DFT results

Compound; Symmetry; Case; Functional; Remark; Result
monoclinic HfSn3S5Se3; Pm; Bi incorporated on the Sn sublattice (Bi(Sn)) (site 2 of 3), site fraction 1/9; DD-PBE0; -; largest spin moment on one atom 0.131 μB
YTi2Ir2; I4/mmm; (100) surface, 4.2 Å film; LDA; -; work function 4.05 eV
triclinic Zr4ZnCdO (zirconium zinc cadmium oxide); P-1; -; MS1; -; density of states within about 0.4 eV of the Fermi level 0.766 states/eV per atom
trigonal intermetallic Sc2Pt3Sn; P-3m1; -; vdW-DF3-opt2; -; density of states within about 0.4 eV of the Fermi level 0.488 states/eV per atom
monoclinic RbO8 (rubidium oxide); C2/m; neutral vacant O site (Va(O)) (3-fold site), 36-atom simulation cell; HSE06; doubtful: the average over energy may be far from the value at the Fermi level itself, and can even change the other way; density of states within about 0.4 eV of the Fermi level 0.202 states/eV per atom
monoclinic TiTa2Se4 (titanium tantalum selenide); C2/m; (010) surface plane, slab thickness = 8.5 Å; PBEsol; -; magnetic moment 0.14 μB per atom
YGaN2; P3m1; (11-20) surface, 7.0 Å film; rSCAN; doubtful: it includes the strain energy of another functional's geometry; surface energy 0.87 J/m²
orthorhombic VMo2TaS8 (vanadium molybdenum tantalum sulfide); Pmm2; -; LDA; -; density of states within about 0.4 eV of the Fermi level 0.536 states/eV per atom
tetragonal iron trigallide; P42/mnm; Ta incorporated on the Ga sublattice (Ta(Ga)) (2-fold site), site fraction 1/24; mTASK; -; calculated gap between filled and empty levels 0.064 eV
monoclinic intermetallic SrPd4Al8; C2/m; neutral vacant Al site (Va(Al)) (10-fold site), pure-element reservoirs, 26-atom supercell; PBEsol; -; formation energy 1.89 eV
TaCo2Ga; Fm-3m; (110) surface, 8.3 Å film; PBEsol; -; surface energy 2.28 J/m²
trigonal Sc2Hf3N4 (scandium hafnium nitride); P-3m1; -; r2SCAN+D3(BJ)-ATM+SOC; doubtful: it includes the strain energy of another functional's geometry; formation energy -1.95 eV per atom
tetragonal intermetallic Ti3Fe4Ga(110); P4/mmm; slab thickness = 8.2 Å; SOGGA; -; "density of states within about 0.2 eV of the Fermi level 0.958 states/eV per atom; spin polarisation near the Fermi level -50.51 %; largest spin moment on one atom 1.611 μB"
monoclinic CdZn3S2Se2(010); Cm; slab thickness = 4.0 Å; r2SCAN+D4; -; surface energy 0.45 J/m²
CuBC4N4; P-43m; V substituting for Cu, 1 in 4; HSE12s; doubtful: the cell's symmetry or starting geometry may have kept it from a lower structure; calculated gap between filled and empty levels 0.513 eV
monoclinic intermetallic Co2Ag2Cu(001); C2/m; slab thickness = 16.6 Å; EAM (force field); -; surface energy 1.25 J/m²
Ni4Si; I4/m; (110) surface, 3.8 Å film; HSE06; -; calculated band gap 0.00 eV
tetragonal intermetallic Ti3Au5(110); P4/mmm; slab thickness = 12.0 Å; HSE06; doubtful: it includes the strain energy of another functional's geometry; surface energy 1.24 J/m²
monoclinic intermetallic Co2Pt(100); C2/m; slab thickness = 3.9 Å; HSE06; -; "density of states within about 0.2 eV of the Fermi level 0.253 states/eV per atom; spin polarisation near the Fermi level -6.35 %; largest spin moment on one atom 2.380 μB"
monoclinic Ba2N6BrCl; Pm; -; r²SCAN; -; "median energy of the optical transitions 8.203 eV; energy of mixing from BaN3Cl and BaN3Br in the P21/m structure 3.991 meV/atom"
tetragonal Ti2CrCN2; I4mm; neutral vacant N site (Va(N)) (next to 1 Cr and 5 Ti), 30-atom simulation cell; r²SCAN; not the ground state; "density of states within about 0.4 eV of the Fermi level 0.256 states/eV per atom; spin polarisation near the Fermi level -12.51 %; net spin moment of the cell 12.15 μB; largest spin moment on one atom 2.372 μB"
PtTa2S4Se2; -; Cl substituting for Se in a sheet, 1 in 10; HSE06; -; density of states within about 0.4 eV of the Fermi level 0.080 states/eV per atom
triclinic Li4MoO5 (lithium molybdenum oxide); P-1; P incorporated on the O sublattice (P(O)) (site 2 of 5), site fraction 1/20; r²SCAN; -; "lattice constant a 5.086 Å; lattice constant b 5.168 Å; lattice constant c 8.052 Å; mean distance from the doped site to its 6 nearest neighbours 2.427 Å; change in volume per atom 7.086 %"
tetragonal intermetallic SrPt2CuGa(100); I-4m2; slab thickness = 4.2 Å; HISS; doubtful: it includes the strain energy of another functional's geometry; surface energy 1.04 J/m²